Simulation summary

triclinic NaBrCl3 in P1, no. 1 by r2SCAN+rVV10 → E(VB) − E(VB−1) 0.19 eV
β-LaSc3(BO3)4 by r2SCAN meta-GGA → E(VB) − E(VB−1) 0.33 eV
cubic K2TeCl6 by r2SCAN+rVV10 → E(VB) − E(VB−1) 1.02 eV
triclinic C10H10Br4Cl2N2O2U in P-1, no. 2 by r2SCAN+rVV10 → E(VB) − E(VB−1) 0.01 eV
monoclinic CsAgHfSe3 in P2_1/m, no. 11 by r2SCAN+rVV10 → E(VB) − E(VB−1) 0.31 eV
K3SnIrCl8 in Pmn21 by r2SCAN+rVV10 → E(VB) − E(VB−1) 0.00 eV
triclinic C16H13BrO2S in P-1, no. 2 by r2SCAN+rVV10 → E(VB) − E(VB−1) 0.04 eV
Na2TiOS2 in P21/c by r2SCAN meta-GGA → E(VB) − E(VB−1) 0.00 eV
FrRb2Au3P2 in R-3m by r2SCAN+rVV10 → E(VB) − E(VB−1) 0.24 eV
FrKAu2 in Amm2 by r2SCAN meta-GGA → E(VB) − E(VB−1) 2.44 eV
triclinic C20H42S2 in P-1, no. 2 by r2SCAN+rVV10 → E(VB) − E(VB−1) 0.50 eV
trigonal Na6OSe2 in P-3m1, no. 164 by r2SCAN meta-GGA → E(VB) − E(VB−1) 0.00 eV
orthorhombic AcP3N6 in Ibam, no. 72 by r2SCAN meta-GGA → E(VB) − E(VB−1) 0.39 eV
monoclinic GaP3O9 in P2_1/c, no. 14 by r2SCAN meta-GGA → E(VB) − E(VB−1) 0.00 eV
tetragonal Cs5AgO2Se in P4/mmm, no. 123 by r2SCAN+rVV10 → E(VB) − E(VB−1) 0.00 eV
rhombohedral Rb4SrCl6 in R-3c, no. 167 by r2SCAN+rVV10 → E(VB) − E(VB−1) 0.00 eV
trigonal FrRbTeF6 in P3, no. 143 by r2SCAN meta-GGA → E(VB) − E(VB−1) 1.86 eV
cubic Sr2Ge in Fm-3m, no. 225 by r2SCAN meta-GGA → E(VB) − E(VB−1) 0.00 eV
LaHS in P63/mmc by r2SCAN meta-GGA → E(VB) − E(VB−1) 0.00 eV
triclinic C13H18N4S in P-1, no. 2 by r2SCAN+rVV10 → E(VB) − E(VB−1) 0.00 eV
orthorhombic Ca7HfN6 in Ibam, no. 72 by r2SCAN meta-GGA → E(VB) − E(VB−1) 0.00 eV
rhombohedral K2BaBe2H8 in R-3m, no. 166 by r2SCAN meta-GGA → E(VB) − E(VB−1) 0.27 eV
tetragonal Li2SnF6 in P4_2/mnm, no. 136 by r2SCAN meta-GGA → E(VB) − E(VB−1) 0.07 eV
monoclinic Cs2RbK2ReO6 in C2/m, no. 12 by r2SCAN meta-GGA → E(VB) − E(VB−1) 0.01 eV